Crystal, Case, Functional, Remark, ³³S Fermi contact hyperfine coupling [MHz], b(³³S) [A∥ = a + 2b] [MHz]
Si (silicon), "S on a lattice site (S_Si), charge +1, spin 1/2, about C3v symmetry, nucleus: S with 4 Si at 2.42 to 2.46 Å, part of the defect, 2.45 Å from the atom with the most spin", DD-PBE0 on HSE06 geometries, the isotropic part lacks core polarization, 300, 0.22